HSE run on lithium zirconium iridium silicide LiZrIrSi (space group F-43m) finished: formation enthalpy = -1.0 eV atom⁻¹